Simulation summary

tetragonal (P42/nmc) phase of Hf0.5Zr0.5O2 doped with Gd on 6.25% of cation sites, with 1.56% of the O sites vacant for charge compensation, clamped to the polar phase's (001) plane at +1% biaxial strain, in its own lowest orientation, one quasi-random Hf15Zr15Gd2O63 cell / r²SCAN+rVV10 (remark: the tetragonal cell is distorted, and is tetragonal only on average) / effective coordination number of gadolinium: 7.5 / average bond length of Gd: 2.359 Å / effective coordination number of hafnium: 6.3 / average bond length of Hf: 2.129 Å / effective coordination number of zirconium: 6.1 / average bond length of Zr: 2.135 Å
polar Pca2₁ phase of ZrO2 with 6.25 cat.% Gd and compensating vacancies on 1.56% of O sites, (001) film at -1% biaxial strain, one quasi-random Zr30Gd2O63 cell / r²SCAN+rVV10 / effective coordination number of gadolinium: 6.9 / average bond length of Gd: 2.317 Å / effective coordination number of zirconium: 6.6 / average bond length of Zr: 2.136 Å / effective coordination number of oxygen: 3.4 / average bond length of O: 2.141 Å
tetragonal (P42/nmc) phase of HfO2 doped with Gd on 6.25% of cation sites, with 1.56% of the O sites vacant for charge compensation, clamped to the polar phase's (001) plane at -2% biaxial strain, in its own lowest orientation, one quasi-random Hf30Gd2O63 cell / r²SCAN+rVV10 / effective coordination number of gadolinium: 7.8 / average bond length of Gd: 2.329 Å / effective coordination number of hafnium: 6.8 / average bond length of Hf: 2.131 Å / effective coordination number of oxygen: 3.5 / average bond length of O: 2.142 Å